First-principles data

formula, symmetry, functional, K0 [GPa]
rhombohedral Ni₂ZrTiO₆, R3, rigid-ion Morse (force field), 164